Task: estimate the transition-state theory on optB88-vdW//r2SCAN+rVV10 (no better than guessing on published processes) result for the initial uptake of MoO2Br2 after the inhibitor acetylacetone (enol) (100 Pa; a layer with a one-molecule gap in each cell wherever it stays) on clean TiN(100) vs. a-SiO₂ with 4.1 OH/nm² (gas-phase precursor at a pressure of 10 Pa) (remark: r2SCAN+rVV10 missed its lab check on sticking probabilities; first steps on ideal surfaces, not a film's selectivity; one patch of a glass that a learned potential made; the limits are for a further step that takes 1 s or no time; the slab has a lower form; this approach missed its lab check on selectivity; uptake on TiN(100) is rough).
Answer: lower bound of log10 of the TiN(100)-to-SiO₂ uptake-rate ratio at 250 °C 2.3, lower bound of log10 of the TiN(100)-to-SiO₂ uptake-rate ratio at 400 °C 2.9, lower bound of log10 of the TiN(100)-to-SiO₂ uptake-rate ratio at 550 °C 3.0, upper bound of the log10 uptake-rate ratio of TiN(100) to SiO₂ at 250 °C 5.2, upper bound of the log10 uptake-rate ratio of TiN(100) to SiO₂ at 400 °C 5.1 and upper bound of the log10 uptake-rate ratio of TiN(100) to SiO₂ at 550 °C 4.8